Calculated properties

When InAl3As3Bi (Amm2) is calculated with r2SCAN meta-GGA, the enthalpy of formation is -0.4 eV atom⁻¹. When Ti3SSe2Te3 (P3m1) is calculated with rev-vdW-DF2, the enthalpy of formation is -1.0 eV atom⁻¹. When Fe3Re13 (Amm2) is calculated with MACE-MPA-0 (machine-learned potential), the enthalpy of formation is 0.1 eV atom⁻¹. We ran r²SCAN+rVV10 on Ta2HgBr6 (C2/m) (remark: doubtful: it includes the strain energy of another functional's geometry) and found that its enthalpy of formation is -1.0 eV atom⁻¹.